Calculated properties

hybrid DFT (HSE06) predicts that cubic antiperovskite Ca3PN has a bulk modulus in HSE06 of 68 GPa, a shear modulus in HSE06 of 58 GPa and a Young's modulus in HSE06 of 135 GPa.

hybrid DFT (HSE06) gives InMgCuTe3 (Cm, no. 8) a calculated band gap of 1.4 eV.

DFT (r2SCAN) predicts that Nb2FeB2 (P4/mbm) has a magnetisation μ0M in r2SCAN of 0.00 T.

hybrid DFT (HSE06) predicts that LiBC (P63/mmc, no. 194) has a calculated least direct gap of 1.95 eV.

DFT (r2SCAN) predicts that MnLi8O6 (R-3, no. 148) has a largest atomic moment of 2.57 μB, a magnetisation of 0.00 T and a lead of parallel spins over the best other order of -1 meV per magnetic atom.

DFT (r2SCAN) predicts that ordered Zr0.75Ti0.25Fe2 (R3m, no. 160) has a shear modulus of 85 GPa and a Young's modulus of 212 GPa.

PBEsol+U+V (U and V by linear response) gives VMg4O5 (C2/m, no. 12) (element: V) a band gap by PBEsol+U+V of 3.48 eV.

DFT (r2SCAN) gives BaCdOSe (P63mc) a net magnetic moment of 0.0 μB/atom.

DFT (r2SCAN) gives Al2CoTa3C (Fd-3m, no. 227) a net magnetic moment of 0.0 μB/atom.

r²SCAN+U gives CrPtSbO6 (P42nm, no. 102) a net magnetic moment of 0.0 μB/atom.

DFT (r2SCAN) gives PrCo4As12 (Im-3) a density of 7.30 g/cm³, an energy above competing phases of 110 meV/atom and a states at Fermi level of 0.39 per eV per atom.

r²SCAN+rVV10 gives Nb4CrS8 (P63/mmc, no. 194) a net magnetic moment of 0.0 μB/atom.

r²SCAN+rVV10 predicts that GaFe2CuTe4 (I-42m, no. 121) has a largest atomic moment of 3.23 μB, a magnetisation of 0.00 T and a lead of parallel spins over the best other order of -187 meV per magnetic atom.

diffusion Monte Carlo on cohesion (with LDA's fixed nodes) gives SrAl2SiO3N2 (P212121) a cohesive energy by diffusion Monte Carlo of 6.077 eV per atom.

r²SCAN+U gives V4O13P2 (P1, no. 1) a shear modulus of 74 GPa and a Young's modulus of 182 GPa.

DFT (r2SCAN) predicts that a (102) slab of Cu3SbTe4 (I-42m, no. 121) has a work function of 5.1 eV.

DFT (r2SCAN) gives CoFe6Si (P4/mmm, no. 123) a net magnetic moment of 2.1 μB/atom.

DFT (r2SCAN) gives the (10-1) surface of Fe2Co5 (C2/m) a surface energy of 2.8 J/m2.

AFQMC on cohesion (against r²SCAN) predicts that BaLi2Te2 (I4/mmm, no. 139) has a correction by AFQMC to the cohesive energy of 0.05 eV per atom.

DFT (r2SCAN) gives a (101) slab of CuAsTe (Pbcn, no. 60) a surface energy of 0.5 J/m2.

DFT (r2SCAN) predicts that the (001) surface of RbAg3Te2 (C2/m) has an ionization energy of 2.6 eV.

DFT (r2SCAN) predicts that Li2Cs2GeO4 (P-1, no. 2) has a net magnetic moment of 0.0 μB/atom.

DFT (r2SCAN) gives ZnGeAsP (I212121, no. 24) a net magnetic moment of 0.0 μB/atom.

DFT (r2SCAN) gives MoZrN2 (P4/mmm, no. 123) a shear modulus of 125 GPa and a Young's modulus of 322 GPa.